Simulation summary

ordered LiTa<sub>0.5</sub>Nb<sub>0.5</sub>O<sub>3</sub> in #146
functional: LAK
calculated bandgap: 4.7 eV

ordered SrZr<sub>0.5</sub>Ti<sub>0.5</sub>O<sub>3</sub> in #124
functional: GGA-PBE
calculated bandgap: 2.7 eV

Ba<sub>2</sub>As<sub>2</sub>O<sub>5</sub> in #14
functional: WC
calculated bandgap: 3.1 eV

PbLaLiP<sub>2</sub> in #47
functional: PBEsol+D3(BJ)
calculated bandgap: 0.0 eV

Al<sub>2</sub>InP<sub>3</sub> in #119
functional: GGA-PBEsol
calculated bandgap: 1.4 eV

KO<sub>3</sub>Br in #160, under biaxial strain of -1% in the (0001) plane
functional: HSE06@PBE
calculated bandgap: 5.2 eV

ScGa<sub>2</sub>BN<sub>4</sub> in #8
functional: HSEsol
calculated bandgap: 3.3 eV

vacancy-ordered double perovskite TiRb<sub>2</sub>Cl<sub>6</sub>, with the lattice vectors of K<sub>2</sub>TiCl<sub>6</sub>
functional: HSE
calculated bandgap: 3.5 eV

BaScBO3F2 in P-62c
functional: GGA-PBEsol
calculated bandgap: 5.1 eV

LaB<sub>6</sub> in #221, with the lattice vectors of YB<sub>6</sub>
functional: BLYP
calculated bandgap: 0.0 eV

Cu2ZrP2 in P-3m1, +1.2% uniaxial strain along [0001]
functional: LDA
calculated bandgap: 0.0 eV

Pb2SSe, sheet
functional: HSE06@PBE
remark: doubtful: the k-points may have missed a band edge, or a crossing of bands
calculated bandgap: 1.4 eV

Sn<sub>2</sub>LaKO<sub>6</sub> in #123
functional: r2SCAN+rVV10
calculated bandgap: 2.4 eV

rock-salt NaH, under uniaxial strain of +1.2% in the [001] direction
functional: HSE06@PBE
calculated bandgap: 4.8 eV

ordered Sn<sub>0.125</sub>Si<sub>0.375</sub>Ge<sub>0.5</sub> in #115, uniaxial [001] strain of +1.6%, laterally clamped
functional: r²SCAN
calculated bandgap: 0.5 eV

cubic TiBaO<sub>3</sub>, (110)-plane biaxial strain: +1.5%, cell clamped out of plane
functional: GW (G0W0@LDA)
calculated bandgap: 3.0 eV
measured: unstrained TiBaO3 (Pm-3m): band gap 3.41 eV (thermal gap from high-temperature equilibrium conductivity (above 600 C), conductivity minimum vs PO2)